| Compound | Space group | Case | Method | Remark | Result |
|---|---|---|---|---|---|
| boron monoarsenide | F-43m, cubic | Au substituting for B at the As core of a 90° Shockley partial, Burgers vector 1/6⟨112⟩, line along ⟨110⟩, glide plane (111), core structure: glide set, with the double-period reconstruction, one defect per 13.5 Å of line | dielectric-dependent r2SCAN hybrid on r2SCAN geometries | the same calculation in r2SCAN missed its lab check in Si; the core shifts or is rebuilt, so it depends on the defects' spacing; includes the potential of a charged line, which depends on the cell | dislocation binding energy (positive = attractive), EF at 46% of the gap above the VBM, charge -2 at the core and -1 in the bulk 3.56 eV |
| rearranged form of fluorinated monoclinic HfO2(-111), with F, then modified (O replaced by 2 F: 1.5 per nm²) | - | recoil ejection of HfF5 from the surface, one trajectory at a recoil energy of 13.84 eV, collective outward-normal kick to HfF5 including bridging ligands, 2 Hf-O, 1 Hf-F and 5 F-Hf surface bonds, Hf 3.77 Å below the highest atom, 1.31 nm² cell, 0 K, departing species defined as the kicked atoms and any ligands hanging on them, excluding any that split off | r2SCAN molecular dynamics | may be off, as the trajectory didn't conserve energy well | E⊥ of the departing fragment at 16.65 fs 11.93 eV; E⊥ of the departing fragment at 36.7 fs 8.57 eV; E⊥ of the departing fragment at 59.79 fs 5.52 eV; E⊥ of the departing fragment at 86.22 fs 4.14 eV; E⊥ of the departing fragment at 116.65 fs 3.15 eV; E⊥ of the departing fragment at 142.63 fs 2.96 eV |
| A-lanthanum(III) oxide | - | N dopant on an O site neighboring a H interstitial (N_O–H_i), charge -1, spin 1/2, on the O site with 6 La at a mean 2.73 Å, about C3v symmetry, nucleus: La with 6 O at 2.36 to 2.78 Å, 1 H at 2.38 Å and 1 N at 2.83 Å, 2.38 Å from the atom with the most spin, mean of 3 alike | PBEsol on HSE06 geometries | this charge is never the stable one | local spin population from Voronoi analysis 0.061 electrons |
| In-Ga-Zn oxide (amorphous, 2:1:3 metal atomic ratio) | - | O atom (bonded to 1 In, 1 Ga and 1 Zn at 1.84 to 2.12 Å), undefected host, quenched structure no. 7 | HSE06 on r2SCAN geometries | such values missed their lab check; a learned potential made the glass | ¹⁷O quadrupole coupling C_Q (eQV_zz/h) 5.10 MHz |